Ti3Se (Cmcm) was studied in DFT-r2SCAN, where its formation energy equals -0.70 eV per atom.

Ag3GeS4 (I-42m, No. 121) was studied in DFT-r2SCAN, where its formation energy equals -0.23 eV per atom.

Ga7AlSb8 (F-43m) was studied in DFT-r2SCAN, where its formation energy equals -0.24 eV per atom.

SnPtSr (Pnma, No. 62) was studied in DFT-r2SCAN, where its formation energy equals -0.94 eV per atom.

Within rev-vdW-DF2, Pr3Nd2Te6 (C2/m) is found to have a formation energy of -1.49 eV per atom.

BaSr4O5 (C2/m) was studied in r2SCAN+rVV10, where its formation energy equals -2.98 eV per atom.

Within DFT-r2SCAN, SnMnZnO4 (P4122, No. 91) is found to have a formation energy of -1.80 eV per atom.

Within DFT-PBEsol, GaHo4S3 (Pm-3m, No. 221) is found to have a formation energy of -1.76 eV per atom.

Within DFT-r2SCAN, Zr8C3O2 (C2/m, No. 12) is found to have a formation energy of -1.36 eV per atom.

Within rev-vdW-DF2, GaAsSe (Pnma, No. 62) is found to have a formation energy of -0.36 eV per atom.

Within DFT-r2SCAN, InNiZr (Pmma, No. 51) is found to have a formation energy of -0.50 eV per atom.

SnIn2Na3 (P21/m, No. 11) was studied in DFT-r2SCAN, where its formation energy equals -0.24 eV per atom.

BaPdGe2 (Cmcm) was studied in DFT-r2SCAN, where its formation energy equals -0.65 eV per atom.

Within optB86b-vdW, MgZn2As2 (P-3m1) is found to have a formation energy of -0.33 eV per atom.

La2TeI2 (R-3m, No. 166) was studied in rev-vdW-DF2, where its formation energy equals -1.52 eV per atom.

Within r2SCAN+rVV10, La3AlTe6 (Cmc21) is found to have a formation energy of -1.51 eV per atom.

Within r2SCAN+rVV10, MnZn3Se4 (P-43m, No. 215) is found to have a formation energy of -0.83 eV per atom.

AlGe (P-1, No. 2) was studied in DFT-r2SCAN, where its formation energy equals 0.05 eV per atom.

Within DFT-r2SCAN, ZrHfC2 (P4/mmm, No. 123) is found to have a formation energy of -1.04 eV per atom.

MoSi2-type PdZr2 (I4/mmm, No. 139) was studied in DFT-r2SCAN, where its formation energy equals -0.49 eV per atom.

Within DFT-r2SCAN, Zn3Rh4As (P4/mmm, No. 123) is found to have a formation energy of -0.48 eV per atom.

Within DFT-r2SCAN, alpha-FeP4 is found to have a formation energy of -0.34 eV per atom.

La3Al2 (Immm) was studied in DFT-r2SCAN, where its formation energy equals -0.37 eV per atom.

Within DFT-r2SCAN, Na3GeTaSi3O12 (Ia-3, No. 206) is found to have a formation energy of -2.67 eV per atom.